Within DFT (r2SCAN), ε1-Cu$_3$Ge is found to have a formation energy from the elements of 0.01 eV atom⁻¹.
Li$_2$Mn$_3$F$_{12}$ (space group P312) was studied in r2SCAN+U, where its formation energy from the elements equals -2.81 eV atom⁻¹.
Within HSEsol, Cs$_2$CuSbBr$_6$ (space group R3m) is found to have a formation energy from the elements of -1.18 eV atom⁻¹.
LiSrCa$_2$Ag (space group Amm2) was studied in DFT (r2SCAN), where its formation energy from the elements equals -0.12 eV atom⁻¹.
LuHfNbO6 (space group Pc) was studied in hybrid DFT (HSE06), where its formation energy from the elements equals -3.34 eV atom⁻¹.
Within r2SCAN+U, FeMoO4 (space group I41md) is found to have a formation energy from the elements of -1.79 eV atom⁻¹. Measurements on FeMoO4 (phase not stated) find a formation enthalpy of -1075 kJ/mol (298 K).
vacancy-ordered double perovskite Rb$_2$HfBr$_6$ (space group Fm$\bar{3}$m) was studied in r2SCAN+rVV10, where its formation energy from the elements equals -1.86 eV atom⁻¹.
Within DFT (r2SCAN), TaNbC$_2$ (space group I4$_1$/amd) is found to have a formation energy from the elements of -0.67 eV atom⁻¹.